First-principles data

MnN₄H₈Cl₂ (C2/m, No. 12) | PBEsol+DMFT | max. long-lived d moment (PM state) 4.858 μ_B | largest unscreened (instantaneous) d-shell local moment 4.872 μ_B
NaMgCuF6 (P312) | PBEsol+DMFT | max. long-lived d moment (PM state) 1.791 μ_B | largest unscreened (instantaneous) d-shell local moment 1.839 μ_B
TaVSi (P6̄2m, No. 189) | PBEsol+DMFT | max. long-lived d moment (PM state) 0.549 μ_B | largest unscreened (instantaneous) d-shell local moment 1.912 μ_B
Heusler MnFe₂Si, Be substitutional on Fe, 12.5% Be doping | PBEsol+DMFT | max. long-lived d moment (PM state) 2.651 μ_B | largest unscreened (instantaneous) d-shell local moment 2.998 μ_B
SrVNiAs₂ (I4̄m2, No. 119), Cu substitutional on Ni, 1 out of 5 | PBEsol+DMFT | max. long-lived d moment (PM state) 1.096 μ_B | largest unscreened (instantaneous) d-shell local moment 2.170 μ_B
HfNiAl₅ (P4/mmm, No. 123) | PBEsol+DMFT | max. long-lived d moment (PM state) 0.023 μ_B | largest unscreened (instantaneous) d-shell local moment 0.935 μ_B
MoW2O8 (Amm2) | PBEsol+DMFT | max. long-lived d moment (PM state) 0.189 μ_B | largest unscreened (instantaneous) d-shell local moment 1.594 μ_B
(112̄0) CsInVCl₆ surface (P312, No. 149), 9.8 Å slab | PBEsol+DMFT (remark: not the ground state) | max. long-lived d moment (PM state) 2.944 μ_B | largest unscreened (instantaneous) d-shell local moment 3.040 μ_B
V₂W₃N₅ (P6̄m2, No. 187), Sn substitutional on vanadium, 1 out of 8 | PBEsol+DMFT | max. long-lived d moment (PM state) 0.198 μ_B | largest unscreened (instantaneous) d-shell local moment 1.739 μ_B
Zr₂PtNi₂ (P4/mbm, No. 127) | PBEsol+DMFT | max. long-lived d moment (PM state) 0.028 μ_B | largest unscreened (instantaneous) d-shell local moment 1.029 μ_B | quasiparticle mass renormalisation 1.073
NbRhCo₄ (F4̄3m, No. 216), Zn substitutional on Co, 1 out of 16 | PBEsol+DMFT | max. long-lived d moment (PM state) 0.632 μ_B | largest unscreened (instantaneous) d-shell local moment 1.753 μ_B
CrAsSe (Pca2₁, No. 29) | PBEsol+DMFT | max. long-lived d moment (PM state) 3.335 μ_B | largest unscreened (instantaneous) d-shell local moment 3.543 μ_B
tetragonal Fe2B (I4/mcm), Al substituting for B, 1 in 8 | PBEsol+DMFT | max. long-lived d moment (PM state) 1.191 μ_B | largest unscreened (instantaneous) d-shell local moment 2.086 μ_B
L12 Ni3Fe (Pm-3m), Hf substituting for Ni, 1 in 24 | PBEsol+DMFT | max. long-lived d moment (PM state) 2.480 μ_B | largest unscreened (instantaneous) d-shell local moment 2.713 μ_B
Co₅NiSe₈ (I4̄m2, No. 119), neutral Se vacancy (next to 4 Co), 28 atoms/cell | PBEsol+DMFT | max. long-lived d moment (PM state) 1.703 μ_B | largest unscreened (instantaneous) d-shell local moment 1.891 μ_B
Al₂TaNbO₈ (C2, No. 5), neutral O vacancy (site 2 of 4), 24 atoms/cell | PBEsol+DMFT | max. long-lived d moment (PM state) 0.003 μ_B | largest unscreened (instantaneous) d-shell local moment 1.381 μ_B
Zr4VCN4 (I4mm) | PBEsol+DMFT | max. long-lived d moment (PM state) 2.251 μ_B | largest unscreened (instantaneous) d-shell local moment 2.601 μ_B
Fe2Al (I4/mmm) | PBEsol+DMFT | max. long-lived d moment (PM state) 1.445 μ_B | largest unscreened (instantaneous) d-shell local moment 2.166 μ_B | quasiparticle mass renormalisation 3.697
HfVF₆ (Fm3̄m, No. 225), Ti substitutional on vanadium, 1 out of 4 | PBEsol+DMFT | max. long-lived d moment (PM state) 2.958 μ_B | largest unscreened (instantaneous) d-shell local moment 2.985 μ_B
Fe4Pt5 (I4/mmm) | PBEsol+DMFT | max. long-lived d moment (PM state) 2.723 μ_B | largest unscreened (instantaneous) d-shell local moment 2.909 μ_B
TaMo₃ (P4/nmm, No. 129) | PBEsol+DMFT | max. long-lived d moment (PM state) 0.063 μ_B | largest unscreened (instantaneous) d-shell local moment 1.752 μ_B
SrCuRhSb2 (P4/nmm) | PBEsol+DMFT | max. long-lived d moment (PM state) 0.062 μ_B | largest unscreened (instantaneous) d-shell local moment 1.101 μ_B | quasiparticle mass renormalisation 1.046
Ni₅S₅O₃ (Cm, No. 8) | PBEsol+DMFT | max. long-lived d moment (PM state) 0.352 μ_B | largest unscreened (instantaneous) d-shell local moment 1.273 μ_B | quasiparticle mass renormalisation 1.489
Sr2RuCuO6 (I4/m) | PBEsol+DMFT | max. long-lived d moment (PM state) 1.646 μ_B | largest unscreened (instantaneous) d-shell local moment 2.217 μ_B | quasiparticle mass renormalisation 2.836
Ba₂Nb₅O₉ (P4/mmm, No. 123), K substitutional on Ba, 1 out of 4 | PBEsol+DMFT | max. long-lived d moment (PM state) 0.137 μ_B | largest unscreened (instantaneous) d-shell local moment 1.547 μ_B
infinite-layer SrCuO₂ (P4/mmm, No. 123), Y substitutional on Sr, 1 out of 8 | PBEsol+DMFT | max. long-lived d moment (PM state) 0.101 μ_B | largest unscreened (instantaneous) d-shell local moment 0.688 μ_B
(001) TiVO₄ surface (C2/m, No. 12), 12.3 Å slab | PBEsol+DMFT | max. long-lived d moment (PM state) 1.011 μ_B | largest unscreened (instantaneous) d-shell local moment 1.651 μ_B
anti-NiAs-type NbN | PBEsol+DMFT | max. long-lived d moment (PM state) 0.010 μ_B | largest unscreened (instantaneous) d-shell local moment 1.565 μ_B | quasiparticle mass renormalisation 1.073
Hf₃VC₂As₂ (P3m1, No. 156) | PBEsol+DMFT | max. long-lived d moment (PM state) 0.250 μ_B | largest unscreened (instantaneous) d-shell local moment 1.842 μ_B
Fe12Co3Ni (Pm-3m) | PBEsol+DMFT | max. long-lived d moment (PM state) 2.018 μ_B | largest unscreened (instantaneous) d-shell local moment 2.455 μ_B
Li₂ScMnSe₄ (P2/m, No. 10), Bi substitutional on Se (next to 3 Li, 2 Mn and 1 Sc), 1 out of 16 | PBEsol+DMFT | max. long-lived d moment (PM state) 4.286 μ_B | largest unscreened (instantaneous) d-shell local moment 4.351 μ_B
A15 Mo₃Ir | PBEsol+DMFT | max. long-lived d moment (PM state) 0.148 μ_B | largest unscreened (instantaneous) d-shell local moment 1.769 μ_B